According to PBEsol on rescaled r2SCAN geometries, a free-standing 2.44 nm diameter [100] nanowire of IrAl in Pm-3m (104 atoms per repeat, as Al52Ir52, 300 K, current along the wire) (remark: not checked against measurements) has a ballistic conductance (Fermi level shifted by -0.2 eV) of 35.6 G₀, a ballistic conductance (Fermi level shifted by -0.1 eV) of 33.3 G₀, a ballistic conductance (Fermi level shifted by +0.1 eV) of 29.4 G₀ and a ballistic conductance (Fermi level shifted by +0.2 eV) of 28.4 G₀.
At the ωB97M-V/SMD//B3LYP-D4 level, the second transition state in the aqueous cleavage of the Ga-As bond of Ga(OH)2(H2O)-AsH2 (a cluster model of GaAs) by water (1 further explicit water, in pure water, hydrolysis; at this point: Ga-O forms and Ga-As breaks) shows a Ga-As Wiberg bond order (bond to the leaving group) of 0.60, an intrinsic atomic orbital charge on the leaving As of 0.36 e and a Ga-O Wiberg bond order (forming bond) of 0.12.
At the HISS level, the H–vacancy complex (H_i–V_Hf) in m-hafnium(IV) oxide (spin-polarized, total moment 0 μB at charge state -1 and 1 μB at charge state -2, not the lowest-energy structure but a metastable one at charge state -2) (remark: one charge is never the lowest (negative U); this method missed its lab check) shows a transition level above valence band (-1/-2) of 2.59 eV and a transition level below conduction band (-1/-2) of 3.98 eV.
According to RPBE//rev-vdW-DF2, the reaction Hf(NH)F* → Hf(HF)N* on Hf/N-terminated HfN(100) (remark: probably too high; no saddle, and the path may rise further; a reactant or product has no intact minimum) has an energy of the proposed path's top above the adsorbed reactant of 2.80 eV.
At the PBEsol on HSE06 geometries level, the N–F complex (N_O–F_O) in theta-aluminum(III) oxide (charge +1, spin 1/2, on the O site with 3 Al at a mean 1.83 Å and the O site with 3 Al at a mean 1.79 Å, about C1 symmetry, nucleus: N with 3 Al at 1.83 to 1.88 Å, part of the defect and with the most spin) shows an isotropic ¹⁴N hyperfine coupling a of 18.4 MHz, an axial ¹⁴N hyperfine coupling b (A∥ = a + 2b) of 36.4 MHz, a quadrupole coupling eQVzz/h of ¹⁴N of 5.05 MHz and a net spin on the atom (in its Voronoi cell) of 0.778 electrons.
At the r2SCAN+rVV10 level, a single Pt atom adsorbed on the Cu(111) surface at a biaxial tensile strain of 1.5% shows a distance to the nearest Cu atom (at its lowest site) of 2.40 Å, a height above the clean surface's outermost atom (at its lowest site) of 1.81 Å, a Bader charge (at its lowest site) of -0.50 e, a magnitude of its Hirshfeld spin moment (at its lowest site) of 0.00 μB and an energy in the hcp hollow less that in the fcc hollow of 0.056 eV.
According to PBE0-D3(BJ)//ωB97X-D3(BJ), electron-induced charge-separating dissociation of the isolated NbCl5(pyridine) complex into NbCl5⁻ and pyridine⁺, with the electron scattered (py: pyridine) (remark: not checked against measurements) has a thermochemical threshold energy at 0 K of 6.90 eV.
At the RPBE//rev-vdW-DF2 level, the reaction SiH3Cl* → SiH3* + Cl* on Si-terminated tetragonal MoSi2(112) precovered with 6.5 Br per nm² (1.24 nm² cell) (remark: not checked against measurements; the surface itself rearranges; the layer rearranges into a higher form than its reference, and a lower one may exist; the layer has a lower arrangement that the search missed) shows a reaction energy (each species adsorbed separately) of 0.96 eV.
According to PBEsol ΔSCF on HSE06 geometries, an N atom (bonded to 4 Ga at 1.95 to 2.00 Å; 3.1 Å from the defect's centre; 6.2 Å into the GaN from the interface at the N face (000-1) of GaN) at an N vacancy (charge 0; spin moment 1 μB; 6.2 Å into the GaN from the interface at the N face (000-1) of GaN) in a stack of pseudomorphic Al0.25Ga0.75N on GaN(0001) (remark: atoms' shifts narrowly missed their lab check; one small model of the interface; the alloy is an ordered stand-in) has an initial-state part of the N 1s shift (relative to the mean line inside the GaN without the defect) of 0.15 eV and a final-state (screening) part of the N 1s shift (relative to the mean line inside the GaN without the defect) of -0.15 eV.
At the r2SCAN+rVV10 level, a slab model of the orthorhombic Pca21 ZrO2 (001) surface (free-standing, 6 cation layers) (polar c axis, 2 NH3 adsorbed on each surface per 27 Å² cell, surfaces labeled by the as-cut polarization) (remark: not checked against measurements; the film left that phase as it relaxed, and what it became depends on the search) shows a change from the bulk in the spacing between cation layers 5 and 6 (counted from the polarization's positive face) of -10.0 %.
At the HSE level, a F interstitial (F_i) in low quartz (silicon(IV) oxide) (spin-polarized, total moment 0 μB at charge state +1 and 1 μB at charge state 0, not the lowest-energy structure but a metastable one at charge state +1) (remark: the same atoms are lower as another defect; one vibration describes it poorly; from an extrapolated curve; such barriers missed their lab check, and real ones can be far lower) shows a Marcus capture barrier (electron capture at charge +1) of 0.37 eV, a classical capture barrier from the configuration-coordinate curves (hole capture at charge 0) of 0.73 eV and a Marcus capture barrier (hole capture at charge 0) of 0.80 eV.
According to r²SCAN, cubic zirconium(IV) carbide in Fm-3m, No. 225 (shear plane (111), shear direction [11-2], remaining stresses zero) (remark: past the first instability in r2SCAN) has a shortest Zr-C distance (among the unstrained crystal's neighbours, at the highest stress) of 2.07 Å and a longest Zr-C distance (among the unstrained crystal's neighbours, at the highest stress) of 2.77 Å.
According to r2SCAN+rVV10, (Sc, W):Hf0.5Zr0.5O2, antipolar orthorhombic Pbca, Sc/(all cations) = 6.25%, W/(all cations) = 3.12% (zero stress, one Zr15Hf14Sc2WO64 special quasirandom structure (SQS)) (remark: not checked against measurements) has a shortest edge of the pseudocubic cell of 5.002 Å, a middle edge of the pseudocubic cell of 5.060 Å and a longest edge of the pseudocubic cell of 5.230 Å.
According to r2SCAN ΔSCF on r2SCAN+rVV10 geometries, a Si atom (bonded to C and 3 Cl) of intact adsorbed SiMeCl3 on Ru(0001), with a quarter layer of O in hcp hollows (2×2) (coverage 0.99 per nm²) (remark: not checked against measurements; at best metastable, as a reacted form is lower) has a core-level Si 2p3/2 binding-energy shift (relative to Si bonded to C and 3 Cl in gaseous SiMeCl3, after adding the adsorbate-free surface's work function) of -1.12 eV, an initial-state part of the Si 2p3/2 shift (relative to Si bonded to C and 3 Cl in gaseous SiMeCl3, after adding the adsorbate-free surface's work function) of 0.87 eV and a final-state (screening) part of the Si 2p3/2 shift (relative to Si bonded to C and 3 Cl in gaseous SiMeCl3, after adding the adsorbate-free surface's work function) of -1.99 eV.
According to G0W0@ωB97X-D3(BJ)//ωB97X-D3(BJ), gaseous MoO2Cl2(thf) (name: dichlorodioxo(tetrahydrofuran)molybdenum) (remark: not checked against measurements) has a binding energy of occupied level 25 (counted from the highest, with levels of like energy grouped) of 25.4 eV, a binding energy of occupied level 26 (counted from the highest, with levels of like energy grouped) of 28.4 eV and a binding energy of occupied level 27 (counted from the highest, with levels of like energy grouped) of 33.0 eV.
According to r²SCAN, the 90 O atoms in non-crystalline In–Ga–Zn oxide with [In]:[Ga]:[Zn] = 5:1:6 (sample 6, generated by quenching, no defect introduced) (remark: not checked against measurements; a learned potential made the glass) has a standard deviation over atoms of the initial-state O 1s shift of 0.31 eV, a lowest initial-state O 1s binding-energy shift (relative to their mean) of -0.68 eV and a highest initial-state O 1s binding-energy shift (relative to their mean) of 0.93 eV.
At the r²SCAN level, vacancy-assisted Bi migration in tetragonal Ti2CN in I41/amd, No. 141 (alloy with ordered site occupancy, diffusing atom at a Ti lattice site, forming a pair with a missing Ti atom) (remark: this method missed its lab check) shows an activation energy of diffusion at a fixed vacancy concentration of 3.82 eV.
At the RPBE on r2SCAN geometries level, Ni-site Bi (Bi_Ni) in orthorhombic dinickel silicide in Pnma, No. 62 (lowest-energy inequivalent site, rich limits bounded by the elemental phases or spontaneous vacancy formation, competing compounds not considered) (remark: not checked against measurements) shows a solution energy (Ni-rich, Bi from bulk Bi) of 5.20 eV and a solution energy (Si-rich, Bi from bulk Bi) of 4.43 eV.
At the r²SCAN level, an O atom (bonded to 2 Ga and 1 Zn; 2.80 Å from the defect) at an O vacancy holding two H (charge 0; as two H on metals; the missing O was bonded to 1 Ga and 2 Zn; nearest metals Ga at 1.9 Å, Zn at 1.9 Å, Zn at 2.1 Å, Zn at 3.1 Å and Ga at 3.3 Å) in non-crystalline In–Ga–Zn oxide with [In]:[Ga]:[Zn] = 1:1:2 (remark: such values missed their lab check; a learned potential made the glass) shows a quadrupole coupling C_Q of ¹⁷O of 4.18 MHz and a field-gradient asymmetry η of 0.58.
At the ωB97M-V/SMD//B3LYP-D4 level, the intermediate in the aqueous cleavage of the Si-B bond of SiH2(OH)-BH3⁻ (a cluster model of boron-doped silicon) by OH⁻ with N(CH3)4⁺ (3 further explicit waters, etchant at 1 mol/L, its parts already together, direct path with no adduct; at this point: with the bond whole) shows a Si-B Wiberg bond order (bond to the leaving group) of 0.26, an intrinsic atomic orbital charge on the central Si of 1.24 e and an intrinsic atomic orbital charge on the leaving B of -0.36 e.
According to transition-state theory with Eckart tunneling on PW6B95-D3(BJ)//ωB97X-D3(BJ), the gas-phase protolysis Ru(acac)2(CO)2 + H2O2 → Ru(acac)(OOH)(CO)2 + Hacac (Hacac: acetylacetone (enol), acac: acetylacetonate) (remark: the same calculation in ωB97M-V missed its lab check on rates; part of the path wasn't followed, so the barrier may be higher) has a log10 of the rate constant in cm³ molecule⁻¹ s⁻¹ (100 °C, high-pressure limit) of -19.7, a log10 of the rate constant in cm³ molecule⁻¹ s⁻¹ (200 °C, high-pressure limit) of -18.1, a log10 of the rate constant in cm³ molecule⁻¹ s⁻¹ (300 °C, high-pressure limit) of -17.4 and a log10 of the rate constant in cm³ molecule⁻¹ s⁻¹ (400 °C, high-pressure limit) of -16.9.
At the r2SCAN + harmonic transition-state theory level, migration of the H interstitial in tetragonal Ta4N3 in I4/mmm, No. 139 (∥ [001], direction of lowest diffusivity, no quantum tunneling) (remark: not checked against measurements) shows a log10 of the diffusivity in m²/s (100 °C) of -50.1, a log10 of the diffusivity in m²/s (400 °C) of -30.2, a log10 of the diffusivity in m²/s (800 °C) of -21.0, an activation energy of diffusion (Arrhenius slope at 400 °C) of 3.30 eV and a log10 of the diffusion prefactor D0 in m²/s (400 °C) of -5.5.
According to G0W0@ωB97X-D3(BJ)//ωB97X-D3(BJ), gaseous W(NtBu)2(NMe2) (name: bis(tert-butylimido)(dimethylamido)tungsten) (remark: not checked against measurements) has a binding energy of occupied level 13 (counted from the highest, with levels of like energy grouped) of 14.0 eV, a binding energy of occupied level 14 (counted from the highest, with levels of like energy grouped) of 14.9 eV, a binding energy of occupied level 15 (counted from the highest, with levels of like energy grouped) of 15.0 eV, a binding energy of occupied level 16 (counted from the highest, with levels of like energy grouped) of 15.4 eV, a binding energy of occupied level 17 (counted from the highest, with levels of like energy grouped) of 15.6 eV and a binding energy of occupied level 18 (counted from the highest, with levels of like energy grouped) of 16.0 eV.
At the r2SCAN-D4/SMD//B3LYP-D4 level, the aqueous oxidation of the Si-Si bond of SiH2-SiH2 in the ring SiH2(SiH2)5 (a cluster model of amorphous silicon) by H2O2 (stepwise oxidative pathway, 1 M etchant, 3 added explicit waters) (remark: this method missed its lab check) shows a Gibbs energy barrier at 25 °C (largest rise from the reactants or any minimum reached first) of 89.5 kJ/mol and a log10 of the Eyring rate per bond in s⁻¹ (25 °C, 1 mol/L of etchant) of -2.9.